Q: What does rev-vdW-DF2 give for the reaction Cu(cod)* + O* → Cu* + cyclo[CH(O)CH2CH2CHCHCH2CH2CH]* on Cu(111) (cod: 1,5-cyclooctadiene) (remark: the saddle is only one stage's, and another may be higher; the barrier may be too low, as DFT didn't follow the whole path; DFT didn't follow the whole path)?
A: The transition-state Cu–C bond length for the bond being broken is 2.60 angstrom, the C-O bond length in the transition state (forming bond) is 1.43 angstrom, the imaginary frequency of the transition state (magnitude, rigid slab) is 46 cm⁻¹, the net adsorbate charge at the transition state from Bader analysis is -0.40 e and the ZPVE correction to the forward barrier height is -0.02 eV.